compound & case & theory & remark & result \\
\hline
surface step SiH3OC(CH3)(CHC(CH3)(O))* → SiH2OC(CH3)(CHC(CH3)(O))* + H* on the Ir(100) surface & - & harmonic transition-state theory on r²SCAN+rVV10//rev-vdW-DF2 & the same calculation in rev-vdW-DF2 missed its lab check on barriers; a lower, chelated state may have been missed; it probably has a faster way to split; the saddle is mainly another motion than the bond's breaking & log10 k_fwd (s⁻¹) at 200 °C 11.7; log10 k_fwd (s⁻¹) at 300 °C 11.8; log10 k_fwd (s⁻¹) at 400 °C 11.9 \\
surface reaction SiH4(ads) + F(ads) → SiH3(ads) + HF(ads) on Rh(111) bearing 11.9 preadsorbed F per nm² & simulation cell of 1.01 nm² in the surface plane & harmonic transition-state theory on RPBE//rev-vdW-DF2 & it may split as it lands; a lower path, on which other bonds change too, may exist & log₁₀(k1/s⁻¹), forward step, per site with θ = 1 for each adsorbed reactant, T = 200 °C 0.3; log₁₀(k1/s⁻¹), forward step, per site with θ = 1 for each adsorbed reactant, T = 300 °C 2.3; log₁₀(k1/s⁻¹), forward step, per site with θ = 1 for each adsorbed reactant, T = 400 °C 3.8 \\